Simulation summary

CuSbTe2 (R-3m, No. 166) by r²SCAN -> total magnetic moment per atom 0.00 μ_B/atom
CsIn(TeO3)BrCl (P21/c, No. 14) by HSE06 -> calculated minimum vertical gap between the valence and conduction bands 4.39 eV, calculated band-gap energy (incl. SOC) 4.28 eV, density ρ 4.18 g cm⁻³, energy relative to competing phases 40 meV atom⁻¹